With SevenNet-0 (machine-learned potential), we obtain for TaVN2 (space group P-6) a second-order elastic constant C44 of 36.94 GPa.
With r²SCAN+D3(BJ), we obtain for InBN2 (space group R3) (at 2.5 GPa) a lattice parameter a of 5.093 angstrom, a c-axis length of 19.00 angstrom, a theoretical density of 5.379 g/cm3, a mean nearest-neighbor separation of 1.625 angstrom, a distance from nitrogen to the closest atom in its first coordination shell of 1.410 angstrom and a longest N–X distance (X = first-shell neighbor) of 1.543 angstrom.
Calculations on Cd (space group R3̄m, No. 166) with PBE yield an average DOS within approximately ±0.2 eV of the Fermi level of 0.327 states/eV per atom, a second-order elastic constant C11 of 58.33 GPa, a second-order elastic constant C12 of 39.71 GPa, a second-order elastic constant C13 of 29.88 GPa, a second-order elastic constant C33 of 30.36 GPa and a second-order elastic constant C44 of -2.96 GPa.
Calculations on Al3AsSb2 (space group P3m1) with PBE yield a calculated energy gap of 0.4 eV.
With r²SCAN, we obtain for a sheet of WTe2 an E_vac − E_VBM of 4.9 eV.
With PBEsol, we obtain for Ca3VCAs2 (space group P-6m2) an E_f of -0.3 eV per atom.
With revPBE, we obtain for HfZrNbN₃ (space group Imm2, No. 44) ((100) biaxial strain, ε = +0.75%) a V/N of 12 Å^3/atom.
Calculations on SnHf2O6 (space group C222) with PBEsol yield a theoretical density of 4.383 g/cm3, a mean nearest-neighbor separation of 1.931 angstrom, a lattice parameter a of 6.080 angstrom, a b-axis lattice constant of 10.63 angstrom, a c-axis length of 6.703 angstrom and a mean distance d_avg of the 4 nearest atoms from the Sn site of 1.935 angstrom.
Calculations on ZrW₂TiSi₄ (space group Pmm2, No. 25) with PBE yield a V/N of 16 Å^3/atom.
With PBEsol, we obtain for ordered Cd₀.₅Hg₀.₅Te (space group P4̄m2, No. 115) a minimum optical phonon frequency ω_min at the Γ point (imaginary modes negative) of 24.37 cm⁻¹.
Calculations on GaB₂AsSb₂ (space group Imm2, No. 44) with PBE (remark: doubtful: it includes the strain energy of another functional's geometry) yield an E_f of 0.2 eV per atom.
Calculations on ordered Mg₀.₂₅Zn₀.₇₅O (space group P3m1, No. 156) ((0001) biaxial strain, ε = -1.2%) with PBE yield a lattice parameter a of 3.253 angstrom, a c-axis length of 10.64 angstrom, a theoretical density of 4.844 g/cm3, a mean nearest-neighbor separation of 1.989 angstrom, a distance from magnesium to the closest atom in its first coordination shell of 1.973 angstrom and a longest Mg–X distance (X = first-shell neighbor) of 1.993 angstrom.
Calculations on MgHgSe2 (space group P3m1) with PBE yield an E_f of -0.7 eV per atom.
Calculations on ordered Si₀.₅Ge₀.₅ (space group Imm2, No. 44) ((100) biaxial strain, ε = -1.5%) with PBE yield a calculated energy gap of 0.3 eV. Measurements on Si0.5Ge0.5 (alloy, amorphous) find an optical gap of 1.43 eV (film, hydrogenated a-Si,Ge:H, about 50 at.% Ge, magnetron sputtered, Tauc plot).
Calculations on YSc₂N₃ (space group P2₁/m, No. 11) with PET-OMAD-S (machine-learned potential) yield an E_f of -2.0 eV per atom.
With HSE06+D4, we obtain for AlGa₃P₃As (space group Cm, No. 8) a calculated minimum vertical band gap of 2.378 eV.
Calculations on Li₂CuW₂O₈ (space group P1̄, No. 2) (uniaxially strained by -1.5% along [100]) with PBE yield a calculated energy gap of 0.5 eV.
Calculations on NiFe (space group Pm-3m) with SevenNet-l3i5 (machine-learned potential) (remark: doubtful: the cell is unstable against strain in DFT) yield a second-order elastic constant C11 of 178.0 GPa, a second-order elastic constant C12 of 194.8 GPa and a second-order elastic constant C44 of 133.7 GPa.
With PBE, we obtain for BaCu₂SnSe₄ (space group Ama2, No. 40) a longest Se–X distance (X = first-shell neighbor) of 2.614 angstrom.
Calculations on Ga₂AlP₃ (space group P3m1, No. 156) ((0001) biaxial strain, ε = -1.2%) with PBE0@PBE yield a calculated energy gap of 2.8 eV.
Calculations on PbCdTe₂ (space group P3m1, No. 156) with HSE06@PBE yield a calculated energy gap of 1.2 eV.
With r²SCAN, we obtain for VWS₃Te (space group P3m1, No. 156) (remark: doubtful: it includes the strain energy of another functional's geometry) an E_f of -0.7 eV per atom.
Calculations on ordered Hg₀.₂₅Zn₀.₇₅S (space group P3m1, No. 156) ((0001) biaxial strain, ε = -0.75%) with LDA yield a calculated minimum vertical band gap of 0.697 eV.
Calculations on Nd₂NiZn₄Ga₄ (space group P4/mmm, No. 123) with PBE yield a V/N of 19 Å^3/atom.
With WC, we obtain for ZnTiAg₂ (space group Fm3̄m, No. 225) (in the ZnTiPt₂ lattice) a calculated energy gap of 0.0 eV.
With PBE, we obtain for Sr2ZrNbO6 (space group P4/mmm) an average DOS within approximately ±0.2 eV of the Fermi level of 0.210 states/eV per atom.
With r²SCAN, we obtain for Zr₂NbWC₄ (space group C2/m, No. 12) (uniaxially strained by +2.4% along [100]) a V/N of 12 Å^3/atom.
With PET-OMAD-S (machine-learned potential), we obtain for YAl2 (space group Fd-3m) a minimum optical phonon frequency ω_min at the Γ point (imaginary modes negative) of 146.7 cm⁻¹.
Calculations on ordered MgS₀.₂Se₀.₈ (space group R3m, No. 160) with LDA yield an E_f of -1.2 eV per atom.
Calculations on InGaCdO₄ (space group R3m, No. 160) (shear strain of +6.75% between the [11̄00] and [112̄0] directions) with PET-OMAD-S+D3(BJ) (machine-learned potential) yield an energy difference ΔE with respect to the unstrained lattice of 7.381 meV atom⁻¹ and a σ_shear of 2.789 GPa.
With PBEsol, we obtain for an ultrathin sheet of HfPtSSe₃ (remark: doubtful) an E_vac − E_VBM of 5.4 eV.
Calculations on PtNi₃Al₄ (space group R3, No. 146) with MACE-MPA-0 (machine-learned potential) yield a second-order elastic constant C44 of 79.54 GPa.